| Compound | Symmetry | Method | Result |
|---|---|---|---|
| AlFeAc2O6 | R32 | r2SCAN+U | magnetic moment 0.00 μB per atom |
| NiZrN2 | Pnma | r2SCAN | formation energy -0.89 eV per atom |